Compound & Space group & System & Functional & F LVM energy (lowest of 3 modes, fixed host) [meV] & Second-lowest of the three local vibrational mode energies of F (host atoms fixed) [meV] & Energy of the highest of the three local vibrational modes of F in a frozen host lattice [meV] \\
\hline
Ta2N & P-31m & F bound to the Ta vacancy, fluorine with 3 Ta and 3 N in its coordination shell & r²SCAN & 36 & 38 & 58 \\
TiSi2 & Fddd & F bound to the Si vacancy, fluorine with 2 Ti and 1 Si in its coordination shell & r²SCAN & 22 & 30 & 38 \\